Computed values

polar orthorhombic (Pca21) ZrO2 with Lu on 3.12% of the cation sites and Ta on 3.12% of the cation sites, stress-free, one quasi-random Zr30LuTaO64 cell, uniform polarization reversal with oxygen crossing the cation planes, through Pbcm; DFT-LDA (remark: the same calculation in r2SCAN+rVV10 missed its lab check; real films switch at far lower fields); intrinsic switching field from the maximum slope of the energy path, forward: 14.6 MV/cm; intrinsic coercive field for backward switching, from the steepest slope of the energy path: 14.8 MV/cm